Simulation summary

Na3SbS4 in C2 (element: Na, temperature: 600, vacancies: 2) was studied in PET-MAD, by classical dynamics, where its log₁₀ D_tr of Na (or upper bound) at 600 K for a vacancy fraction of 2% on its sublattice (universal-potential MD) equals -5.37 cm²/s, its log₁₀ Na-ion conductivity (or upper bound) at 600 K with 2% Na vacancies from MD with a universal interatomic potential equals -0.34 S/cm and its activation energy for Na diffusion with 2% Na vacancies from MD with a universal potential equals 0.24 eV.